DFT results

r²SCAN predicts that an O atom (bonded to 1 In, 1 Ga and 1 Zn; 3.17 Å from the defect) at an O vacancy holding one H (charge +1; as H on metal; the missing O was bonded to 2 In, 1 Ga and 1 Zn; nearest metals In at 2.1 Å, Zn at 2.2 Å, Ga at 2.2 Å, In at 2.8 Å and Ga at 3.3 Å) in amorphous InGaZnO₄ generated with a cooling rate of 3 K/ps (remark: not checked against measurements; a learned potential made the glass; includes a lasting rearrangement of the glass; without the cell's charged background, about 0.2 eV higher per unit of positive charge; with the core hole its sign may differ) has an initial-state O 1s binding-energy shift (relative to its element's mean in the defect-free film) of 0.17 eV and an initial-state O 1s binding-energy shift (relative to the same atom without the defect) of -0.14 eV.